Simulation summary

crystal; symmetry; functional; Debye temperature from elastic wave velocities [K]; lab value
Ag₂S; Cmcm; r2SCAN; 145.2; Ag2S (α, monoclinic, P21/c): Debye temperature = 70 K